DFT results

crystal, case, method, remark, minimum O–H bond length [Å], max. O-H bond distance [Å], H···O length of the shortest donated hydrogen bond [Å]
AlN(0001) with OH (θ = 3/4) and H2O (θ = 1/4) coadsorbed on separate top-layer Al atoms, "surface O atom (bonded to 2 H and Al; donating 2 H bonds to O; level with the adsorbate-free surface's top heavy atom; O-Al 1.82 Å) beside reacted acetic acid (split into C2H3O2 (on Al) and H (on O)), coverage 1.00 × 10¹⁴ cm⁻²", r²SCAN+rVV10, "the slab has an unscreened polarization field; the surface is metastable, as it has a lower form; other products may be lower", 1.02, 1.03, 1.50